Simulation summary

Formula & System & Method & Remark & Adsorption energy, defined as E(adsorbate/surface) − E(surface) − E(free adsorbate) [eV] \\
\hline
(allyl)(cyclopentadienyl)palladium adsorbed on α-cristobalite SiO2(101) with 4.9 single silanols per nm² & intact molecule, surface coverage 0.61 nm^-2 & HSE06-D3//r²SCAN+rVV10 & the same calculation in r2SCAN+rVV10 missed its lab check & -0.85 \\
O2 adsorbed on Ru(0001), with a full layer of H in fcc hollows & coverage 0.99 per nm², intact & vdW-DF2 & not checked against measurements; at best metastable, as a reacted form is lower in r2SCAN+rVV10; a bond of the surface opens & -0.60 \\